Simulation summary

DD-PBE0 gives low-density amorphous InGaZnO4 (5.24 g/cm³) containing one interstitial N2 molecule (next to a void, where at charge 0 it settles as molecular N2, both N atoms lacking metal bonds, Fermi level at the bottom of the conduction band, N2 gas as the reference state) (remark: a learned potential made the glass; not checked against measurements; without dispersion; one site in one model) a formation energy in charge state 0 of -0.01 eV. r2SCAN+rVV10//rev-vdW-DF2 predicts that RuCp adsorbed on Ru(0001) precovered with 3.9 CN per nm² (1.02 nm² cell) (remark: the same calculation in rev-vdW-DF2 missed its lab check on clean surfaces) has a formation energy with Ru(s), CH4(g) and H2(g) as reference states of 5.18 eV and an adsorption energy penalty vs. the clean surface (positive = weaker binding) of -0.27 eV. rev-vdW-DF2 predicts that flake-C10 adsorbed on Mo(321) (flake-C10: two fused rings of six bare carbon atoms) (remark: this method missed its lab check) has a reaction energy of formation from gaseous CH4 and gaseous H2 of 12.95 eV.